Simulation summary

| Compound | Symmetry | Method | Result |
|---|---|---|---|
| C18H17N3O2 | P-1 | r²SCAN+rVV10 | energy separation ΔE to the next valence band 0.07 eV |
| ScHf5Si4 | P4/m | r2SCAN | magnetic polarization J 0.050 T; spin polarization ratio at the Fermi level 0.0 % |
| AuBa2Ge3Pt4 | P-4m2, #115 | r2SCAN | Ba 5d contribution to N(E_F) in states per eV per Ba atom 0.44; Pt 5d contribution to N(E_F) in states per eV per Pt atom 0.33; Au 5d contribution to N(E_F) in states per eV per Au atom 0.13; Ge 4s contribution to N(E_F) in states per eV per Ge atom 0.055; Ge 4p contribution to N(E_F) in states per eV per Ge atom 0.59 |
| Ga3Pt4Sr2Zr | P-4m2, #115 | r2SCAN | average Sr Bader charge 1.41 e; average Zr Bader charge 1.60 e; average Pt Bader charge -1.34 e; average Ga Bader charge 0.32 e |
| Cm2Sn2O7 | Fd-3m, #227 | r2SCAN | E_form -2.71 eV atom⁻¹ |
| La3CrWO6S3 | P63/m | r2SCAN | main component V_zz of the EFG tensor at La -4.77 ×10²¹ V/m²; La-site field-gradient asymmetry parameter 0.81; unsigned quadrupole coupling constant (QCC) of La 23.8 MHz; highest ν_NQR(La) 4.73 MHz; main component V_zz of the EFG tensor at Cr -0.91 ×10²¹ V/m²; Cr-site field-gradient asymmetry parameter 0.00 |
| AsCHfTa | P-6m2, #187 | r2SCAN | CIE L* 76; redness (a*) 2; colour coordinate b* 10; chroma (C*_ab) 10 |
| Cu2GaY3 | P4/mmm, #123 | r2SCAN | n(Ga 4p) per atom summed over filled states 2.3; band center ε_4p − E_F of occupied Ga states -2.00 eV |
| Ac2KNbO6 | C2/m, #12 | r2SCAN | main component V_zz of the EFG tensor at K 1.76 ×10²¹ V/m²; K-site field-gradient asymmetry parameter 0.58; unsigned quadrupole coupling constant (QCC) of K 2.56 MHz; highest ν_NQR(K) 1.35 MHz; main component V_zz of the EFG tensor at Nb 9.31 ×10²¹ V/m²; Nb-site field-gradient asymmetry parameter 0.04 |
| MnRbSe3Y | Cmcm, #63 | r²SCAN+rVV10 | effective electron mass in the c direction 1.9 m_0; electron effective mass along [100] 2.0 m_0; b-axis electron effective mass 19 m_0 |
| Y2PtAl6 | P-3m1 | r2SCAN | imaginary part of the interband dielectric function at 3 eV 15; imaginary part of the interband dielectric function at 5 eV 8.5 |
| CoPt6Rh | P4/mmm, #123 | r2SCAN | n(Co 3d) per atom summed over filled states 7.5; band center ε_3d − E_F of occupied Co states -2.86 eV; n(Rh 4d) per atom summed over filled states 8.2; band center ε_4d − E_F of occupied Rh states -2.62 eV; n(Pt 5d) per atom summed over filled states 8.9; band center ε_5d − E_F of occupied Pt states -3.65 eV |